Simulation summary

At the r2SCAN meta-GGA level, PbSi5C3Ge3 (space group P3m1) (on the lattice of SnSi5C3Ge3) (remark: doubtful) shows a density of states within about 0.4 eV of the Fermi energy of 0.191 states/eV per atom.
At the GGA-PBEsol level, monoclinic In₂Si₂O₇ (space group P2₁/m) (remark: doubtful) shows a directional harmonic mean hole mass ⟨1/m_h*⟩⁻¹ of 3.770 m0.
At the GGA-PBEsol level, ZnTiP2O8 (space group C2/m) shows a formation energy of -2.39 eV/atom.
According to HSE06 hybrid DFT, monoclinic P₂O₅ (space group C2/c) has a computed smallest direct gap of 7.473 eV.
At the r2SCAN meta-GGA level, hexagonal PbTe (space group P6₃/mmc) shows a length of lattice vector a of 4.542 Å, a c-axis length of 7.930 Å, a calculated density of 7.847 g cm⁻³ and a mean nearest-neighbour (NN) spacing of 3.288 Å. When PbTe (Fm-3m) is measured, the density is 8.16 g/cm³ (300 K).
According to r2SCAN meta-GGA, orthorhombic ordered Sc₀.₂Al₀.₈N (space group Immm) (-3.6% biaxial strain in (001), no Poisson relaxation) has a directional harmonic mean hole mass ⟨1/m_h*⟩⁻¹ of 0.527 m0, a median optical transition energy of 9.690 eV and a mean in-plane normal stress in the tension-positive convention of -28.24 GPa.
At the GGA-PBEsol level, Co2NiAl5 (space group I4mm) (+2.4% uniaxial strain along [100], other dimensions held) shows a density of states within about 0.2 eV of the Fermi energy of 0.535 states/eV per atom, an energy relative to the unstrained structure of 5.640 meV/atom and an applied uniaxial stress (σ > 0 for tension) of 6.066 GPa.
At the rev-vdW-DF2 level, hexagonal Mo₃VS₈ (space group P6̄m2) (+1.5% biaxial strain in (0001), no Poisson relaxation) shows a mean nearest-neighbour (NN) spacing of 2.407 Å, a minimum first-shell coordination distance d_min of S of 2.367 Å and a longest S bond length in the first coordination shell of 2.420 Å.
At the MVS level, cubic Pb₃CdTe₄ (space group P4̄3m) shows a directional harmonic mean hole mass ⟨1/m_h*⟩⁻¹ of 0.509 m0.
According to r2SCAN meta-GGA, tetragonal U₂OsC₂ (space group I4/mmm) (+3.6% biaxial strain in (001), no Poisson relaxation) has a density of states within about 0.2 eV of the Fermi energy of 0.963 states/eV per atom, a spin polarization near the Fermi level of 56.92 % and a max. atomic spin moment m_s of 1.003 μB.
At the optB88-vdW level, triclinic Ta₂SnSi₃C₆ (space group P1) (remark: doubtful: it includes the strain energy of another functional's geometry) shows a formation energy of 0.53 eV/atom.
At the DFT-LDA level, monoclinic C₆H₄BBrO₂ (space group C2/c) shows a m_e* of 1.66 m0.